[TASK] O vacancy in the interface region of SiO2 on Si(001), model 2, at a depth of 5.2 Å in amorphous SiO2 from interface 1, 2-fold coordinated by Si (remark: one site in one model; one charge is only metastable; the same calculation in HSE06 missed its lab check): thermodynamic transition level ε(+2/0) relative to the Si valence band maximum = -1.01 eV, thermodynamic transition level ε(+1/0) relative to the Si valence band maximum = -2.09 eV
[hybrid DFT (HSE06)] Si4O5N2 on Si(001), Si dangling bond (backed by three Si, a model of the Pb1 centre) with added SH near the interface, 1.1 Å into the Si from interface 2 (remark: one site in one model; one charge is only metastable; a lower structure may be missing; this method missed its lab check): thermodynamic transition level ε(+1/0) relative to the Si valence band maximum = -0.23 eV
[HISS] N vacancy with added 2 F near the interface of Si3N4 on Si(001), 0.1 angstroms inside the silicon from interface 1 (remark: one site in one model; the same calculation in HSE06 missed its lab check): thermodynamic transition level ε(+1/0) relative to the Si valence band maximum = 0.91 eV
[HISS] a Si dangling bond (backed by two Si and one O) near the interface of HfO2 on Si(001), 0.6 Å into the Si from interface 2, the lower (001) face of Si against HfO2 (remark: one site in one model; the same calculation in HSE06 failed its lab check): thermodynamic transition level ε(+1/0) relative to the Si valence band maximum = 0.46 eV, thermodynamic transition level ε(0/-1) relative to the Si valence band maximum = 1.34 eV
[hybrid DFT (HSE06)] a Si dangling bond (backed by two Si and one O) near the interface of Hf0.5Zr0.5O2/SiO2 on Si(001), 0.5 Å into the Si from interface 4, the lower (001) face of Si against SiO2 (remark: one site in one model; this method failed its lab check): thermodynamic transition level ε(0/-1) relative to the Si valence band maximum = 1.10 eV, trap depth below the Si conduction band, 0/-1 transition = 0.03 eV, (0/-1) charge transition level above the VBM of amorphous Hf0.5Zr0.5O2 = 4.39 eV, E_CBM(a-Hf0.5Zr0.5O2) − ε(0/-1) = 0.92 eV, (0/-1) charge transition level above the VBM of amorphous SiO2 = 4.87 eV, E_CBM(a-SiO2) − ε(0/-1) = 2.60 eV
[DFT (r2SCAN)] V_O near the interfaces of a HfO2/SiO2 bilayer on Si(001), 2.7 Å deep in amorphous HfO2 from its first interface with SiO2, interface 2, site bonded to 3 Hf (remark: one site in one model; the same calculation in HSE06 missed its lab check): thermodynamic transition level ε(+1/0) relative to the Si valence band maximum = 0.55 eV
[hybrid DFT (HSE06)] interstitial H near the interface of ZrO2/SiO2 on Si(001), 6.5 Å into the Si from interface 1, the upper (001) face of Si against SiO2, bonded to 2 Si at charge +1, bonded to 1 Si at charge -1 (remark: one site in one model; its depth differs with its charge; this method missed its lab check): thermodynamic transition level ε(+1/-1) relative to the Si valence band maximum = 0.79 eV, trap depth below the Si conduction band, +1/-1 transition = 0.33 eV, (+1/-1) charge transition level above the VBM of amorphous SiO2 = 4.77 eV, E_CBM(a-SiO2) − ε(+1/-1) = 2.70 eV, (+1/-1) charge transition level above the VBM of amorphous ZrO2 = 3.90 eV, E_CBM(a-ZrO2) − ε(+1/-1) = 1.16 eV